{"formula": "CaAl2O4", "sg": "P21/m", "xc": "DSH", "theoretical VBM–CBM gap [eV]": 8.75}
{"formula": "ZnMg₂N₂", "sg": "No. 139", "xc": "r2SCAN0", "theoretical VBM–CBM gap [eV]": 2.28}
{"formula": "ordered Mg₀.₂₅Cd₀.₅Hg₀.₂₅Se₀.₂₅Te₀.₇₅", "sg": "No. 8", "xc": "HSE06", "theoretical VBM–CBM gap [eV]": 1.22}
{"formula": "NbFe2In", "sg": "Fm-3m", "case": "-1% biaxial strain in the (110) plane", "xc": "OFR2", "theoretical VBM–CBM gap [eV]": 0.00}